Computed values

vdW-DF3-opt1 gives monoclinic HfS2Se2Sn2Te2 (space group #12) a DOS within ~0.2 eV of E_F of 0.268 states/eV per atom.